Simulation summary

- Ir (space group Fm-3m), interstitial P, under 1 bar of P2, if no compound forms: RPBE on rescaled r2SCAN geometries (remark: not checked against measurements; the small cell strains the interstitial, raising its energy) log₁₀ ceq (dissolved P atoms per host atom, T = 100 °C) -37.7, log₁₀ ceq (dissolved P atoms per host atom, T = 400 °C) -23.2, log₁₀ ceq (dissolved P atoms per host atom, T = 800 °C) -16.5
- TiSi2 (space group Fddd), point defect P_i, P on the Si site with the host atom pushed off it, p(PH3) = p(H2) = 1 bar, assuming no compound formation: r²SCAN (remark: not checked against measurements; a lower, broken-up form of the interstitial isn't counted) log₁₀ ceq (dissolved P atoms per host atom, T = 100 °C) -27.7, log₁₀ ceq (dissolved P atoms per host atom, T = 400 °C) -14.7, log₁₀ ceq (dissolved P atoms per host atom, T = 800 °C) -8.5